Computed values

Formula  Space group  System  Functional  Remark  Result
CuAu-I ordered InGaAs2  P-4m2  In on As's site, an ordered alloy, in its lowest form at each charge  HSE06 hybrid DFT  the spin is unsure; a charge isn't stable at this strain; not checked against measurements  transition level above the valence band top at -2% biaxial strain in the (001) plane (+2/+1) -0.156 eV; transition level above the valence band top at -1% strain under uniaxial stress along [100] of the tetragonal cell in the most favourable orientation (+2/+1) -0.037 eV
GaN  -  (Cd(Ga)–Sn(Ga)) defect complex, ground-state configuration in each charge state  HSE06 hybrid DFT  a charge isn't stable at this strain; not checked against measurements  transition level above the valence band top at -2% biaxial strain in the (001) plane (+1/0) -0.086 eV